DFT results

crystal; system; functional; remark; result
COOH on Cp-precovered Ir(111) (1.9 Cp/nm²); 1.61 nm² cell; optB88-vdW//rev-vdW-DF2; "the same calculation in rev-vdW-DF2 missed its lab check on clean surfaces; the layer has a lower arrangement that the search missed"; formation energy (against H2O(g), CH4(g) and H2(g)) 0.95 eV
V_As near the Al2O3/InAs(001) interface (In-terminated InAs); 8.2 Å into the InAs from interface 2, the lower cation-terminated (001) face of InAs against Al2O3, at a site bonded to 4 In, Fermi level at the VBM of InAs, against grey As; DFT-HSE06; "one site in one model; includes a wider rearrangement of the stack; not checked against measurements"; formation energy (charge -3) 5.87 eV
O adsorbed as a single atom on CoAl(110) with Al/Co termination and 3.3 Al(CH3) units per nm² preadsorbed; 0.91 nm² cell; r2SCAN+rVV10//rev-vdW-DF2; "the same calculation in rev-vdW-DF2 missed its lab check on clean surfaces; the energy of spin polarization is rev-vdW-DF2's; the program warned about an electronic state; the slab's lower magnetic state isn't used"; "formation energy (against H2O(g) and H2(g)) -0.91 eV; change in adsorption energy from the clean surface (positive if weaker) -0.07 eV"
oxygen interstitial close to the amorphous HfO2/amorphous InGaZnO4 interface; 1.1 Å into the amorphous InGaZnO4 from interface 1, bonded to 1 Hf + 1 O + 1 Zn at charge +2, bonded to 2 In + 1 Zn at charge -2, Fermi level at the VBM of amorphous InGaZnO4, against O2 molecules; DFT-r2SCAN; "one site in one model; the defect moves or rebonds away from this site; not checked against measurements"; formation energy (charge 0) 0.64 eV
interstitial O in amorphous In-Zn oxide (In:Zn = 1:1); at a site where it rests at charge 0 as a peroxide ion, with O bonded to Zn at 1.99 Å, In at 2.13 Å, Zn at 2.46 Å, and O bonded to Zn at 1.94 Å, In at 2.42 Å, Fermi level at the conduction band minimum, against ½O2; DD-PBE0; "a learned potential made the glass; not checked against measurements, and a related check on crystals missed; a single hole may be bound too weakly; one site in one model; a lower form of another sort isn't counted"; formation energy (charge -1) 0.19 eV
Ru(CH3)Cl3 adsorbed on RuAl(110) exposing both Al and Ru atoms; -; r2SCAN+rVV10//rev-vdW-DF2; "the same calculation in rev-vdW-DF2 missed its lab check; the slab's lower magnetic state isn't used"; formation energy (against Ru(s), CH4(g), HCl(g) and H2(g)) -2.85 eV
molecule of N2 occupying an interstice in an amorphous oxide of Ga and Zn in the atomic ratio 1:1; mean over sites beside voids, Fermi level at the conduction band minimum, against N2 gas; DD-PBE0; "a learned potential made the glass; not checked against measurements; without dispersion"; formation energy (charge 0) 1.16 eV
CH3CNCH3 adsorbed on Al/Cu-terminated θ-CuAl2(101); -; RPBE//rev-vdW-DF2; the same calculation in rev-vdW-DF2 missed its lab check; formation energy (against CH4(g), NH3(g) and H2(g)) 3.75 eV
CH2CH adsorbed on the Al/Cu-terminated (001) surface of η2-CuAl, indexed with b < c < a; -; r2SCAN+rVV10//rev-vdW-DF2; the same calculation in rev-vdW-DF2 missed its lab check; formation energy (against CH4(g) and H2(g)) 2.44 eV
HCO adsorbed on Mo(321) with a precoverage of 1.2 C6H6 nm⁻²; 1.67 nm² cell; r2SCAN+rVV10//rev-vdW-DF2; the same calculation in rev-vdW-DF2 missed its lab check on clean surfaces; formation energy (against CH4(g), H2O(g) and H2(g)) 0.22 eV
CH3CH(CH2)CH3 on Al-terminated Al3Ta(110) with 17.2 preadsorbed Al atoms per nm²; 1.4 nm² cell; optB88-vdW//rev-vdW-DF2; "the same calculation in rev-vdW-DF2 missed its lab check on clean surfaces; the surface itself rearranges"; "formation energy (against CH4(g) and H2(g)) 2.19 eV; change in adsorption energy from the clean surface (positive if weaker) 0.20 eV"
HCOO adsorbed on the Rh(111) surface with 1.3 preadsorbed acetylacetonate ligands per nm²; 1.57 nm² cell, acac: acetylacetonate; rev-vdW-DF2; this method missed its lab check on clean surfaces; formation energy (against H2O(g), CH4(g) and H2(g)) 0.99 eV
SiH2CH3 adsorbed on Si-terminated MnP-type RhSi(011) (axes b < a < c) precovered with 8.8 CH3 per nm²; 1.58 nm² cell; optB88-vdW//rev-vdW-DF2; "the same calculation in rev-vdW-DF2 missed its lab check on clean surfaces; the layer rearranges into a lower form than its reference; the search may have missed a lower arrangement of the layer"; "formation energy (against CH4(g), SiH4(g) and H2(g)) 0.06 eV; change in adsorption energy from the clean surface (positive if weaker) 0.99 eV"
adsorbed SiHI2 on the Co/Si-terminated (100) surface of CoSi at a cyclopentadienyl precoverage of 1.9 nm⁻²; 1.56 nm² cell; RPBE//rev-vdW-DF2; the same calculation in rev-vdW-DF2 missed its lab check on clean surfaces; formation energy (against HI(g), SiH4(g) and H2(g)) -2.14 eV
substitutional Cl on the O site in amorphous Ga-Zn-O (Ga:Zn = 2:1); at an O site originally bonded to Ga at 1.82 Å, Ga at 1.84 Å, Zn at 1.95 Å, Fermi level at the conduction band minimum, against ½Cl2 and ½O2; DD-PBE0; "a learned potential made the glass; not checked against measurements; one site in one model"; formation energy (charge +1) 3.13 eV
N on O's site near the interface of amorphous Al2O3 on amorphous InGaZn4O7; 0.3 Å into the amorphous Al2O3 from interface 1, at a site bonded to 1 Al + 1 Ga + 2 Zn, Fermi level at the VBM of amorphous InGaZn4O7, against N2 molecules and O2 molecules; DFT-HSE06; "one site in one model; not converged with the cell's size; not checked against measurements"; formation energy (charge +1) 3.52 eV